In4Ga3N7 (space group R3m)
functional: PET-OMat-S (machine-learned potential)
shear modulus (Hill average): 67.55 GPa
Young's modulus (Hill average): 173.2 GPa
elastic constant C11: 233.7 GPa
elastic constant C12: 82.18 GPa
elastic constant C13: 69.95 GPa
elastic constant C33: 284.1 GPa

MoWO5 (space group I4mm, No. 107)
functional: PET-OMat-S (machine-learned potential)
volume: 18.7 Å³ per atom

AlBNP (space group Pmm2)
functional: r2SCAN+rVV10
volume: 16.4 Å³ per atom

ZrSi3O8 (space group Cm)
functional: PBEsol
calculated band gap: 4.17 eV

Pt8PI (space group P-4)
functional: LDA
calculated band gap: 0.00 eV

BiGaFe3Mn3 (space group P-6m2, No. 187)
functional: PET-OMat-S (machine-learned potential)
elastic constant C44: 45.69 GPa
Poisson's ratio (Hill average): 0.236
longitudinal speed of sound in a polycrystal: 3.576 km/s
transverse speed of sound in a polycrystal: 2.103 km/s
elastic Debye temperature: 290.1 K

Ru4N3 (space group I4/mmm, No. 139), on the lattice of Nb4N3
functional: PBE
density of states within about 0.2 eV of the Fermi level: 1.311 states/eV per atom
spin polarisation near the Fermi level: -11.91 %
largest spin moment on one atom: 0.355 μB

ScBN2 (space group Pna21)
functional: GLLB-SC
mean electron mass: 1.07 electron masses

CuPt-type In0.5Ga0.5As, -1% biaxial strain in the (0001) plane
functional: PET-OMAD-S (machine-learned potential)
volume: 25.1 Å³ per atom

SnZn2GeO6 (space group C2/m, No. 12), -2% uniaxial strain along [001]
functional: PBEsol
energy relative to the unstrained cell: 3.680 meV/atom
uniaxial stress, positive in tension: -4.946 GPa

BiGaAg6 (space group Pmm2, No. 25), -0.75% biaxial strain in the (001) plane
functional: PBEsol
remark: doubtful
energy relative to the unstrained cell: 0.660 meV/atom

GaSc3P4 (space group Cm, No. 8)
functional: vdW-DF-cx
remark: doubtful: it includes the strain energy of another functional's geometry
energy of formation: -0.74 eV per atom